First-principles data

gaseous B2H6, name: diborane by ωB97X-D3(BJ) => Hirshfeld charge on each B atom 0.06 e, least positive Hirshfeld charge on one H atom -0.05 e, most positive Hirshfeld charge on one H atom 0.03 e